Computed values

formula, symmetry, system, theory, remark, result
ZrN, "Fm-3m, #225", In_{i} diffusion, r²SCAN, -, Bader charge of In (in the lowest state) -0.71 e; magnetic moment of In (in the lowest state) 0 μB; relaxation volume (in the lowest state) 30.8 Å³; shortest In-N distance (in the lowest state) 2.03 Å; shortest In-Zr distance (in the lowest state) 2.51 Å
"clean In2O3(111) (bixbyite, space group Ia-3)", -, "surface In atom (bonded to 5 O, and to Cl of the adsorbate; 1.3 Å below the adsorbate-free surface's top heavy atom) beside intact adsorbed MoO2Cl2, at a coverage of 0.56/nm²", r2SCAN on r2SCAN+rVV10 geometries, "at best metastable, as a reacted form is lower", "Bader charge of In (ground state) 1.90 e; Bader charge of In (with the core hole, counting its charge) 2.32 e"
zinc-blende InP, F-43m, "Cd on In's site next to a vacancy of P, charge 0", r²SCAN, the vacancy's electrons may be shared out unevenly, Bader charge of In (mean over 2 atoms 3.0 Å from the defect's centre) 0.56 e; Bader charge of P (mean over 3 atoms 3.1 Å from the defect's centre) -0.81 e; Bader charge of In (one atom 3.7 Å from the defect's centre) 0.75 e; Bader charge of P (mean over 2 atoms 4.2 Å from the defect's centre) -0.81 e; Bader charge of P (mean over 2 atoms 4.3 Å from the defect's centre) -0.82 e; Bader charge of P (mean over 2 atoms 4.4 Å from the defect's centre) -0.81 e
In_W in a-W50Si20N30, -, averaged over the different sites, r²SCAN, a learned potential made the glass, Bader charge of In 0.77 e; Bader volume of In 15.4 Å³; magnetic moment of In 0 μB; distance from In to its nearest atom 2.19 Å
TiB2, "P6/mmm, #191", "single additional In atom, occupying a B site after displacing its B atom", r²SCAN, -, Bader charge of In -0.39 e; magnetic moment of In 0 μB; relaxation volume 28.1 Å³; shortest In-B distance 2.05 Å; shortest In-Ti distance 2.52 Å